Compound & Symmetry & Functional & Enthalpy of formation [eV/atom] \\
\hline
Mg2CdP2 & P3m1 & PET-OMat-S (machine-learned potential) & -0.4 \\